Computed values

## hexagonal HfAuAl(10-10) surface in P-62m, #189, 17.5 Å slab
AM05 results
work function: 3.55 eV

## TaNb3C2 in Pmn21, neutral Nb vacancy (site 1 of 3), 24-atom cell
r²SCAN+SOC results
density of states within about 0.4 eV of the Fermi level: 0.470 states/eV per atom

## cubic ZrNbW4 in F-43m, #216, Hf atom occupying a W lattice site, substitution level 1/16
PBEsol results
substitution energy: 0.28 eV

## tolovkite (IrSbS) in P213, #198, (001) facet, 12.1 Å slab
PBEsol results
surface energy: 1.34 J/m²

## monoclinic Au4Ag3Cd2 in C2/m, #12
PBEsol results
bulk modulus: 132 GPa

## TiNb3C2As2 in P3m1, Zr substituting for Ti, 1 in 4
HSE06 results
density of states within about 0.4 eV of the Fermi level: 0.239 states/eV per atom

## monoclinic Ba2NbN3(001) surface in C2/c, #15, 19.7 Å slab
HSE06 results
calculated smallest direct gap: 2.884 eV

## stannite Cu2ZnSiTe4, C atom occupying a Si lattice site, substitution level 1/5
r²SCAN+rVV10 results
calculated widest gap near the Fermi level: 0.351 eV
calculated gap between filled and empty levels: 0.242 eV
lab value: undoped Cu2ZnSiTe4 (stannite, I-42m): band gap = 1.47 eV (300 K, direct)

## tetragonal Ti2Mo2N3 in I4/mmm, #139
HSE06 results
density of states within about 0.4 eV of the Fermi level: 0.314 states/eV per atom

## rhombohedral RuPdSi4 in R-3m, #166, Al atom occupying a Si lattice site (4-fold site), dopant: Al, 25%
LDA results
density of states within about 0.4 eV of the Fermi level: 0.499 states/eV per atom

## theta-Al2O3 in C2/m
r2SCAN results
calculated band gap: 5.57 eV
lab value: band gap = 7.4 eV (θ)

## monoclinic TiNb10(001) surface in C2/m, #12, 6.2 Å slab
PBEsol results
surface energy: 2.63 J/m²

## monoclinic Sb2CrS6 in C2/m, #12, 2D slab, thickness 1 layer
BEEF-vdW results
work function: 5.72 eV

## trigonal HgAsP(11-20) surface in P3m1, #156, 7.0 Å slab
PBEsol results
surface energy: 0.39 J/m²

## monoclinic Ta4Mn5NbNi2 in C2/m, #12
PBEsol results
longitudinal speed of sound in a polycrystal: 5.607 km/s
transverse speed of sound in a polycrystal: 2.898 km/s
elastic Debye temperature: 408.1 K

## tetragonal Ta2Ni3(100) surface in P4/nmm, #129, 7.8 Å slab
r2SCAN results
density of states within about 0.2 eV of the Fermi level: 0.896 states/eV per atom

## monoclinic La8PtAu2 in C2/m, #12
PBEsol results
density of states within about 0.4 eV of the Fermi level: 1.050 states/eV per atom
shear modulus (Hill average): 16.16 GPa
Young's modulus (Hill average): 43.44 GPa
Poisson's ratio (Hill average): 0.344
longitudinal speed of sound in a polycrystal: 2.769 km/s
transverse speed of sound in a polycrystal: 1.350 km/s

## Pt5Cu3 in P1, neutral Pt vacancy (site 4 of 5), 24-atom cell, Cu-rich
rev-vdW-DF2 results
remark: doubtful: it includes the strain energy of another functional's geometry
defect formation energy: 1.18 eV

## CoGe in Pnma
r2SCAN results
density of states within about 0.2 eV of the Fermi level: 0.738 states/eV per atom

## cubic VMn2Co(110) surface in Fm-3m, #225, 4.0 Å slab
PBEsol results
remark: doubtful
work function: 4.63 eV

## monoclinic Hf5TiN5(100) surface in C2/m, #12, 4.7 Å slab
PET-OMAD-S (machine-learned potential) results
surface energy: 3.02 J/m²

## BaRuCoO5 in C2/c
HSE06 results
remark: doubtful
net moment: 0.12 μB per atom

## LiPoO2Br in P21/m, (001) surface, 14.3 Å film
HSE06 results
calculated band gap: 2.84 eV

## rhombohedral Ta7Ir6 in R-3m, #166
HSE06 results
density of states within about 0.4 eV of the Fermi level: 0.660 states/eV per atom

## M-type LuTaO4 in C2/c, #15, Co atom occupying a Ta lattice site, substitution level 1/4
HSE06 results
lattice constant a: 6.769 Å
lattice constant b: 10.81 Å
lattice constant c: 4.956 Å
mean distance from the doped site to its 4 nearest neighbours: 1.794 Å
change in volume per atom: -2.079 %

## CoV, (110) slab, around 10 Å in thickness
PBEsol results
lattice constant a: 2.858 Å
lattice constant b: 4.042 Å
mean distance to the nearest neighbour: 2.406 Å
height between the outermost atoms: 8.219 Å

## tetragonal NbPd4 in I4/m, #87, neutral Nb vacancy, calculated in a cell of 40 atoms
HSE12s results
density of states within about 0.4 eV of the Fermi level: 0.533 states/eV per atom

## monoclinic In2MnZr2S6(010) surface in C2/m, #12, 5.4 Å slab
HSE06 results
remark: not the ground state
surface energy: 1.06 J/m²

## Li5CaZn5Sn in Cm
AM05 results
remark: doubtful: the cell and its end members may not have kept one structure
energy of mixing from Ca6Zn5Sn and Li6Zn5Sn in the Immm structure: 46.88 meV/atom

## monoclinic BaAg2VSe2S2 in C2, #5
PBEsol results
net moment: 0.13 μB per atom

## tetragonal ScAsTe(100) surface in P4/nmm, #129, 9.7 Å slab
v2-sregTM results
work function: 4.74 eV

## rhombohedral Mg2InN in R-3m, #166, neutral Mg vacancy, 28-atom supercell, elemental reference states
SevenNet-0 (machine-learned potential) results
defect formation energy: 2.48 eV